DFT results

* ruthenium monosilicide (RuSi) [Pm-3m], point defect Ca_Ru, Δμi ≤ 0 and vacancy E_f ≥ 0 as the only bounds on the rich limits, no limits from other compounds: PBEsol on r2SCAN geometries (remark: not checked against measurements; may not be converged with the cell's size) Ca impurity formation energy in the Ru-rich limit, referenced to bulk Ca 3.53 eV, Ca impurity formation energy in the Si-rich limit, referenced to bulk Ca 2.61 eV
* RhAl [Pm-3m], Ir on Al's site, rich limits set by the pure elements or spontaneous vacancies, ignoring other compounds: r2SCAN (remark: not checked against measurements) Ir impurity formation energy in the Rh-rich limit, referenced to bulk Ir 1.29 eV, Ir impurity formation energy in the Al-rich limit, referenced to bulk Ir 3.08 eV
* Ti2AlN [P63/mmc], interstitial Cl, most stable site, Cl next to 2 Ti and 3 Al, Cl taken from Cl2 gas: r2SCAN+rVV10 on rescaled r2SCAN geometries (remark: not checked against measurements) solution energy E_sol excluding zero-point energy 1.77 eV, dissolution energy with r2SCAN zero-point correction 1.81 eV
* niobium carbide (NbC) [Fm-3m], vanadium incorporated on the niobium sublattice: RPBE on r2SCAN geometries (remark: not checked against measurements; the ideal crystal is unstable in this method) V impurity formation energy, referenced to bulk V and bulk Nb 0.59 eV
* single interstitial Ir atom in a-Zr2Al2O7, total charge -1, EF halfway between the band edges, sample mean over cells with the metal at each cell's lowest-energy site: HSE06 on r2SCAN geometries (remark: not checked against measurements; a learned potential made the glass) solution energy relative to a free Ir atom -1.82 eV
* single interstitial Zn atom in a-Ta2N, inserted into the largest voids, then relaxed, average over sites: r2SCAN (remark: not checked against measurements; a learned potential made the glass; the glass settled further at some sites) solution energy referenced to bulk Zn 0.20 eV
* an extra W atom in hydrogenated amorphous silicon carbonitride (SiCN:H) with 39% H, charge +1, Fermi level at mid-gap, mean over cells' lowest sites: PBEsol on r2SCAN geometries (remark: not checked against measurements; the glass is a bond-switching model) solution energy referenced to bulk W 4.33 eV, solution energy relative to a free W atom -4.82 eV
* ditungsten carbide (W2C) [P-31m], point defect Zr_W, Δμi ≤ 0 and vacancy E_f ≥ 0 as the only bounds on the rich limits, no limits from other compounds: r2SCAN (remark: not checked against measurements) Zr impurity formation energy in the W-rich limit, referenced to bulk Zr -1.37 eV, Zr impurity formation energy in the C-rich limit, referenced to bulk Zr -1.41 eV
* TiSi [Pnma], Hf on Si's site, rich limits set by the pure elements or spontaneous vacancies, ignoring other compounds: r2SCAN (remark: not checked against measurements) Hf impurity formation energy in the Ti-rich limit, referenced to bulk Hf 2.28 eV, Hf impurity formation energy in the Si-rich limit, referenced to bulk Hf 3.89 eV
* Mo3Al [Pm-3n], Ag on Mo's site, rich limits set by the pure elements or spontaneous vacancies, ignoring other compounds: PBEsol on r2SCAN geometries (remark: not checked against measurements) Ag impurity formation energy in the Mo-rich limit, referenced to bulk Ag 2.36 eV, Ag impurity formation energy in the Al-rich limit, referenced to bulk Ag 2.04 eV
* N6Ta5 [P63/mcm], point defect Sb_i: r2SCAN (remark: not checked against measurements; the ideal crystal is unstable in this method; it pushes an atom of Ta off its site) solution energy of Sb relative to bulk Sb 7.36 eV
* Nb4N3 [I4/mmm, tetragonal], silver incorporated on the nitrogen sublattice, most favorable crystallographically distinct site, rich conditions limited only by the pure elements or spontaneous vacancies, no other intermetallics or compounds included: PBEsol on r2SCAN geometries (remark: not checked against measurements) Ag impurity formation energy in the Nb-rich limit, referenced to bulk Ag 5.99 eV, Ag impurity formation energy in the N-rich limit, referenced to bulk Ag 8.70 eV
* zirconium (Zr) [P63/mmc], point defect Pd_Zr: r2SCAN (remark: not checked against measurements) solution energy of Pd relative to bulk Pd -0.51 eV
* zirconium disilicide (ZrSi2) [Cmcm], point defect Fe_Zr: r2SCAN (remark: not checked against measurements; may not be converged with the cell's size) Fe impurity formation energy, referenced to bulk Fe and bulk Zr 3.52 eV
* single interstitial Co atom in a-HfAl2O5, q = 0, average of the lowest-energy sites of the cells: PBEsol on r2SCAN geometries (remark: not checked against measurements; a learned potential made the glass; the glass settled further in some cells) solution energy referenced to bulk Co 2.69 eV, solution energy relative to a free Co atom -3.13 eV
* zirconium carbide (ZrC) [Fm-3m], point defect Ag_Zr, Δμi ≤ 0 and vacancy E_f ≥ 0 as the only bounds on the rich limits, no limits from other compounds: RPBE on r2SCAN geometries (remark: not checked against measurements) Ag impurity formation energy in the Zr-rich limit, referenced to bulk Ag 6.17 eV, Ag impurity formation energy in the C-rich limit, referenced to bulk Ag 5.29 eV
* trinickel silicide (Ni3Si) [Pm-3m], point defect S_i, most favorable position, S surrounded by 6 Ni and 2 Si atoms, supplied by H2S decomposition with H2 evolution: r2SCAN (remark: not checked against measurements; the small cell strains the interstitial, raising its energy) solution energy E_sol excluding zero-point energy 4.43 eV, solution energy E_sol including zero-point energy 4.36 eV
* Ta4N5 [I4/m], Hf on Ta's site, rich limits set by the pure elements or spontaneous vacancies, ignoring other compounds: RPBE on r2SCAN geometries (remark: not checked against measurements) Hf impurity formation energy in the Ta-rich limit, referenced to bulk Hf -1.25 eV, Hf impurity formation energy in the N-rich limit, referenced to bulk Hf -3.02 eV
* interstitial Ag atom in porous organosilicate glass (SiCOH) with two methyls per three Si atoms, q = 0, average of the lowest-energy sites of the cells: HSE06 on r2SCAN geometries (remark: not checked against measurements; the glass is a bond-switching model) solution energy relative to a free Ag atom 0.05 eV
* tantalum disilicide (TaSi2) [P6222], point defect Os_i: r2SCAN (remark: not checked against measurements) solution energy of Os relative to bulk Os 3.43 eV
* IrAl [Pm-3m], La on Al's site: optB86b-vdW on r2SCAN geometries (remark: not checked against measurements) La impurity formation energy, referenced to bulk La and bulk Al 3.85 eV
* tungsten disilicide (WSi2) [I4/mmm], bound Cl–vacancy pair, with the vacancy on the Si site,, Cl coordinated by 5 W and 5 Si, vacancy formation energy included, Cl referenced to Cl2 gas and removed Si to elemental Si: r2SCAN+rVV10 on rescaled r2SCAN geometries (remark: not checked against measurements; vacancy energies converge slowly with the cell's size in this crystal) solution energy E_sol excluding zero-point energy 4.00 eV, dissolution energy with r2SCAN zero-point correction 4.04 eV
* TiB2 [P6/mmm], Li on Ti's site, rich limits set by the pure elements or spontaneous vacancies, ignoring other compounds: r2SCAN (remark: not checked against measurements; may not be converged with the cell's size) Li impurity formation energy in the Ti-rich limit, referenced to bulk Li 3.07 eV, Li impurity formation energy in the B-rich limit, referenced to bulk Li -0.30 eV
* amorphous porous organosilicate (SiCOH) with a 2:3 molar ratio of methyl groups to silicon (Si27C18O45H54 structural model), one NO molecule, guest in the most stable position of one cell, its centre 2.82 Å from the nearest atom of the empty glass, nearest guest–host pair N–H at 2.67 Å: r2SCAN on r2SCAN+rVV10 geometries (remark: not checked against measurements; the glass is a bond-switching model; the search can miss sites where the gas takes an electron or reacts) gas insertion energy E_ins (w.r.t. the free gas, negative for binding) -0.09 eV